Simulation summary

PW91 gives Sc$_2$Ag$_5$Al intermetallic in R-3m (with the lattice vectors of La$_2$Ag$_5$Al) an electronic DOS in a window of about ±0.2 eV centered on the Fermi energy of 0.720 states/eV per atom.
DFT (PBEsol) gives Hf$_3$Zr$_2$C$_4$N in Cm (biaxially strained by -1% in the (100) plane) an electronic DOS in a window of about ±0.2 eV centered on the Fermi energy of 0.165 states/eV per atom, an elastic strain energy of 4.522 meV/atom and a mean in-plane normal stress in the tension-positive convention of -5.895 GPa.